A C atom (in C8H11O2Si; bonded to H and 2 C; one of 5 alike) of the adsorbed product of the step O-H* + SiPh(OMe)3 → O-SiPh(OMe)2* + MeOH on α-cristobalite SiO2(101) with 4.9 single silanols per nm² (coverage 0.61 per nm²) was studied in HSE06 ΔSCF on r2SCAN+rVV10 geometries (remark: not checked against measurements; the product may have lower forms), where its core-level C 1s binding-energy shift (relative to C bonded to H and 2 C in gaseous SiPh(OMe)3, 1.39 and 1.40 Å from its heavy neighbours) equals 0.33 eV.